- Hf2TiCrN4 (space group Pmm2, orthorhombic), (100) in-plane biaxial strain of -0.8%: GGA-PBEsol maximum first-shell bond length around nitrogen 2.246 Å, out-of-plane strain normal to (100) 0.483 %
- CH3N3O2Se (space group P-1), at 6 GPa: r2SCAN+D3(BJ) maximum first-shell bond length around nitrogen 1.228 Å, relative volume change -17.97 %
- Ba2AuN (space group Cmcm), +2% biaxial strain in the (001) plane: r²SCAN maximum first-shell bond length around nitrogen 2.815 Å, out-of-plane strain normal to (001) -1.978 %
- Ti2NbN3 (space group Immm, orthorhombic), (010) in-plane biaxial strain of -2%: r²SCAN maximum first-shell bond length around nitrogen 2.170 Å, out-of-plane strain normal to (010) 0.806 %